Simulation summary

- TmRhSn (P-62m): r2SCAN (remark: metallic, and in good metals electrons carry most of the heat) Pugh ratio (K/G) 2.54, longitudinal acoustic velocity 4.17 km/s, transverse wave speed c<sub>T</sub> 2.12 km/s, average acoustic velocity 2.37 km/s, Debye temperature T<sub>D</sub> 259 K, minimum lattice thermal conductivity κ<sub>min</sub> 0.63 W/(m K)
- tetragonal Sc<sub>2</sub>MgCo (P4/mmm): r2SCAN (remark: metallic, and in good metals electrons carry most of the heat) Pugh ratio (K/G) 1.46, longitudinal acoustic velocity 5.85 km/s, transverse wave speed c<sub>T</sub> 3.50 km/s, average acoustic velocity 3.87 km/s, Debye temperature T<sub>D</sub> 426 K, minimum lattice thermal conductivity κ<sub>min</sub> 0.98 W/(m K)
- Tl2In3I5 (C2/m): r2SCAN+rVV10 Pugh ratio (K/G) 2.78, longitudinal acoustic velocity 2.18 km/s, transverse wave speed c<sub>T</sub> 1.07 km/s, average acoustic velocity 1.21 km/s, Debye temperature T<sub>D</sub> 104 K, minimum lattice thermal conductivity κ<sub>min</sub> 0.20 W/(m K)
- hexagonal SnTe<sub>2</sub> (P6<sub>3</sub>mc): r2SCAN+rVV10 (remark: metallic, and in good metals electrons carry most of the heat) Pugh ratio (K/G) 2.67, longitudinal acoustic velocity 2.75 km/s, transverse wave speed c<sub>T</sub> 1.37 km/s, average acoustic velocity 1.54 km/s, Debye temperature T<sub>D</sub> 145 K, minimum lattice thermal conductivity κ<sub>min</sub> 0.31 W/(m K)
- tetragonal Y<sub>3</sub>Ga<sub>2</sub> (P4/mbm): r2SCAN (remark: metallic, and in good metals electrons carry most of the heat) Pugh ratio (K/G) 1.62, longitudinal acoustic velocity 4.73 km/s, transverse wave speed c<sub>T</sub> 2.75 km/s, average acoustic velocity 3.05 km/s, Debye temperature T<sub>D</sub> 309 K, minimum lattice thermal conductivity κ<sub>min</sub> 0.66 W/(m K)
- tetragonal SrCoNiP<sub>2</sub> (I-4m2): r2SCAN (remark: metallic, and in good metals electrons carry most of the heat) Pugh ratio (K/G) 1.67, longitudinal acoustic velocity 5.44 km/s, transverse wave speed c<sub>T</sub> 3.14 km/s, average acoustic velocity 3.49 km/s, Debye temperature T<sub>D</sub> 406 K, minimum lattice thermal conductivity κ<sub>min</sub> 1.0 W/(m K)
- BaCa3Pt (I4mm): r2SCAN+rVV10 (remark: metallic, and in good metals electrons carry most of the heat) Pugh ratio (K/G) 1.62, longitudinal acoustic velocity 3.12 km/s, transverse wave speed c<sub>T</sub> 1.82 km/s, average acoustic velocity 2.01 km/s, Debye temperature T<sub>D</sub> 177 K, minimum lattice thermal conductivity κ<sub>min</sub> 0.33 W/(m K)
- monoclinic BaCuPdF<sub>6</sub> (C2): r2SCAN Pugh ratio (K/G) 4.47, longitudinal acoustic velocity 3.98 km/s, transverse wave speed c<sub>T</sub> 1.65 km/s, average acoustic velocity 1.87 km/s, Debye temperature T<sub>D</sub> 219 K, minimum lattice thermal conductivity κ<sub>min</sub> 0.63 W/(m K)
- monoclinic Ni<sub>5</sub>(PO<sub>4</sub>)<sub>2</sub>(P<sub>2</sub>O<sub>7</sub>)<sub>2</sub> (P2<sub>1</sub>/c): r2SCAN+U Pugh ratio (K/G) 1.60, longitudinal acoustic velocity 5.87 km/s, transverse wave speed c<sub>T</sub> 3.42 km/s, average acoustic velocity 3.80 km/s, Debye temperature T<sub>D</sub> 490 K, minimum lattice thermal conductivity κ<sub>min</sub> 1.3 W/(m K)
- ZnCN2 (R-3m): r2SCAN Pugh ratio (K/G) 3.69, longitudinal acoustic velocity 6.40 km/s, transverse wave speed c<sub>T</sub> 2.85 km/s, average acoustic velocity 3.22 km/s, Debye temperature T<sub>D</sub> 437 K, minimum lattice thermal conductivity κ<sub>min</sub> 1.4 W/(m K)
- monoclinic AgCr<sub>5</sub>S<sub>8</sub> (P2<sub>1</sub>/m): r2SCAN Pugh ratio (K/G) 2.56, longitudinal acoustic velocity 4.93 km/s, transverse wave speed c<sub>T</sub> 2.50 km/s, average acoustic velocity 2.80 km/s, Debye temperature T<sub>D</sub> 317 K, minimum lattice thermal conductivity κ<sub>min</sub> 0.80 W/(m K)
- Ti8Ga2C3N3 (P-3m1): r2SCAN (remark: metallic, and in good metals electrons carry most of the heat) Pugh ratio (K/G) 1.34, longitudinal acoustic velocity 8.59 km/s, transverse wave speed c<sub>T</sub> 5.25 km/s, average acoustic velocity 5.80 km/s, Debye temperature T<sub>D</sub> 764 K, minimum lattice thermal conductivity κ<sub>min</sub> 2.1 W/(m K)
- monoclinic Rb<sub>2</sub>(NH<sub>3</sub>)<sub>2</sub>C<sub>2</sub> (C2/m): r2SCAN Pugh ratio (K/G) 2.47, longitudinal acoustic velocity 3.36 km/s, transverse wave speed c<sub>T</sub> 1.72 km/s, average acoustic velocity 1.93 km/s, Debye temperature T<sub>D</sub> 248 K, minimum lattice thermal conductivity κ<sub>min</sub> 0.70 W/(m K)
- trigonal NiGeTeO<sub>6</sub> (P-31c): r2SCAN+U Pugh ratio (K/G) 1.94, longitudinal acoustic velocity 6.61 km/s, transverse wave speed c<sub>T</sub> 3.65 km/s, average acoustic velocity 4.07 km/s, Debye temperature T<sub>D</sub> 552 K, minimum lattice thermal conductivity κ<sub>min</sub> 1.6 W/(m K)
- monoclinic La<sub>6</sub>Ge<sub>2</sub>AsTe<sub>3</sub> (C2/m): r2SCAN+rVV10 (remark: metallic, and in good metals electrons carry most of the heat) Pugh ratio (K/G) 1.71, longitudinal acoustic velocity 4.20 km/s, transverse wave speed c<sub>T</sub> 2.41 km/s, average acoustic velocity 2.67 km/s, Debye temperature T<sub>D</sub> 250 K, minimum lattice thermal conductivity κ<sub>min</sub> 0.50 W/(m K)
- MgRh5Al4 (P4/mmm): r2SCAN (remark: metallic, and in good metals electrons carry most of the heat) Pugh ratio (K/G) 1.68, longitudinal acoustic velocity 6.54 km/s, transverse wave speed c<sub>T</sub> 3.77 km/s, average acoustic velocity 4.18 km/s, Debye temperature T<sub>D</sub> 523 K, minimum lattice thermal conductivity κ<sub>min</sub> 1.4 W/(m K)
- La4ZrP5 (I4): r2SCAN+rVV10 (remark: metallic, and in good metals electrons carry most of the heat) Pugh ratio (K/G) 1.59, longitudinal acoustic velocity 5.37 km/s, transverse wave speed c<sub>T</sub> 3.14 km/s, average acoustic velocity 3.49 km/s, Debye temperature T<sub>D</sub> 353 K, minimum lattice thermal conductivity κ<sub>min</sub> 0.75 W/(m K)
- C6H6CuN8O4 (P21/c): r2SCAN+rVV10 Pugh ratio (K/G) 2.10, longitudinal acoustic velocity 4.04 km/s, transverse wave speed c<sub>T</sub> 2.18 km/s, average acoustic velocity 2.44 km/s, Debye temperature T<sub>D</sub> 338 K, minimum lattice thermal conductivity κ<sub>min</sub> 1.0 W/(m K)
- triclinic C<sub>14</sub>H<sub>20</sub>CoCuN<sub>4</sub>O<sub>12</sub> (P-1): r2SCAN+rVV10 Pugh ratio (K/G) 3.35, longitudinal acoustic velocity 4.15 km/s, transverse wave speed c<sub>T</sub> 1.92 km/s, average acoustic velocity 2.16 km/s, Debye temperature T<sub>D</sub> 310 K, minimum lattice thermal conductivity κ<sub>min</sub> 1.0 W/(m K)
- tetragonal Ta<sub>4</sub>MoFe (P4/mmm): r2SCAN (remark: metallic, and in good metals electrons carry most of the heat) Pugh ratio (K/G) 2.58, longitudinal acoustic velocity 4.73 km/s, transverse wave speed c<sub>T</sub> 2.39 km/s, average acoustic velocity 2.68 km/s, Debye temperature T<sub>D</sub> 314 K, minimum lattice thermal conductivity κ<sub>min</sub> 0.82 W/(m K)
- orthorhombic Ca<sub>2</sub>MnAs<sub>2</sub> (Cmc2<sub>1</sub>): r2SCAN Pugh ratio (K/G) 1.66, longitudinal acoustic velocity 4.87 km/s, transverse wave speed c<sub>T</sub> 2.81 km/s, average acoustic velocity 3.12 km/s, Debye temperature T<sub>D</sub> 320 K, minimum lattice thermal conductivity κ<sub>min</sub> 0.69 W/(m K)
- monoclinic CuPt<sub>3</sub>B (C2/m, monoclinic): r2SCAN (remark: metallic, and in good metals electrons carry most of the heat) Pugh ratio (K/G) 3.43, longitudinal acoustic velocity 4.22 km/s, transverse wave speed c<sub>T</sub> 1.93 km/s, average acoustic velocity 2.18 km/s, Debye temperature T<sub>D</sub> 270 K, minimum lattice thermal conductivity κ<sub>min</sub> 0.78 W/(m K)
- NASICON-type TlTi<sub>2</sub>(PO<sub>4</sub>)<sub>3</sub>: r2SCAN Pugh ratio (K/G) 2.08, longitudinal acoustic velocity 7.19 km/s, transverse wave speed c<sub>T</sub> 3.89 km/s, average acoustic velocity 4.34 km/s, Debye temperature T<sub>D</sub> 547 K, minimum lattice thermal conductivity κ<sub>min</sub> 1.5 W/(m K)
- monoclinic Ge<sub>3</sub>F<sub>8</sub> (P2<sub>1</sub>/c): r2SCAN+rVV10 Pugh ratio (K/G) 1.69, longitudinal acoustic velocity 3.62 km/s, transverse wave speed c<sub>T</sub> 2.08 km/s, average acoustic velocity 2.31 km/s, Debye temperature T<sub>D</sub> 292 K, minimum lattice thermal conductivity κ<sub>min</sub> 0.78 W/(m K)
- monoclinic Ba<sub>3</sub>Au<sub>3</sub>Ga (C2/m): r2SCAN (remark: metallic, and in good metals electrons carry most of the heat) Pugh ratio (K/G) 2.77, longitudinal acoustic velocity 2.40 km/s, transverse wave speed c<sub>T</sub> 1.18 km/s, average acoustic velocity 1.33 km/s, Debye temperature T<sub>D</sub> 126 K, minimum lattice thermal conductivity κ<sub>min</sub> 0.27 W/(m K)
- tetragonal Mg<sub>2</sub>VPd<sub>9</sub> (P4/mmm): r2SCAN (remark: metallic, and in good metals electrons carry most of the heat) Pugh ratio (K/G) 2.83, longitudinal acoustic velocity 4.82 km/s, transverse wave speed c<sub>T</sub> 2.36 km/s, average acoustic velocity 2.65 km/s, Debye temperature T<sub>D</sub> 321 K, minimum lattice thermal conductivity κ<sub>min</sub> 0.88 W/(m K)
- tetragonal BaCoAl<sub>6</sub> (P4/mmm): r2SCAN (remark: metallic, and in good metals electrons carry most of the heat) Pugh ratio (K/G) 1.55, longitudinal acoustic velocity 6.04 km/s, transverse wave speed c<sub>T</sub> 3.56 km/s, average acoustic velocity 3.94 km/s, Debye temperature T<sub>D</sub> 434 K, minimum lattice thermal conductivity κ<sub>min</sub> 1.0 W/(m K)
- Ni8Rh2Zn (C2/m): r2SCAN (remark: metallic, and in good metals electrons carry most of the heat) Pugh ratio (K/G) 2.20, longitudinal acoustic velocity 5.88 km/s, transverse wave speed c<sub>T</sub> 3.13 km/s, average acoustic velocity 3.49 km/s, Debye temperature T<sub>D</sub> 462 K, minimum lattice thermal conductivity κ<sub>min</sub> 1.3 W/(m K)
- monoclinic La<sub>6</sub>As<sub>3</sub>TeSe<sub>2</sub> (C2/m): r2SCAN+rVV10 (remark: metallic, and in good metals electrons carry most of the heat) Pugh ratio (K/G) 1.78, longitudinal acoustic velocity 4.44 km/s, transverse wave speed c<sub>T</sub> 2.52 km/s, average acoustic velocity 2.80 km/s, Debye temperature T<sub>D</sub> 269 K, minimum lattice thermal conductivity κ<sub>min</sub> 0.55 W/(m K)
- tetragonal Zr<sub>2</sub>Ni<sub>2</sub>In (P4/mbm): r2SCAN (remark: metallic, and in good metals electrons carry most of the heat) Pugh ratio (K/G) 2.18, longitudinal acoustic velocity 5.28 km/s, transverse wave speed c<sub>T</sub> 2.82 km/s, average acoustic velocity 3.15 km/s, Debye temperature T<sub>D</sub> 364 K, minimum lattice thermal conductivity κ<sub>min</sub> 0.91 W/(m K)
- monoclinic Sr<sub>2</sub>ZnMoO<sub>6</sub> (P2<sub>1</sub>/c): r2SCAN Pugh ratio (K/G) 2.47, longitudinal acoustic velocity 6.30 km/s, transverse wave speed c<sub>T</sub> 3.23 km/s, average acoustic velocity 3.62 km/s, Debye temperature T<sub>D</sub> 465 K, minimum lattice thermal conductivity κ<sub>min</sub> 1.3 W/(m K)
- triclinic Cr<sub>2</sub>Mn<sub>21</sub>C<sub>6</sub> (P1): r2SCAN (remark: metallic, and in good metals electrons carry most of the heat) Pugh ratio (K/G) 1.29, longitudinal acoustic velocity 5.99 km/s, transverse wave speed c<sub>T</sub> 3.70 km/s, average acoustic velocity 4.08 km/s, Debye temperature T<sub>D</sub> 553 K, minimum lattice thermal conductivity κ<sub>min</sub> 1.5 W/(m K)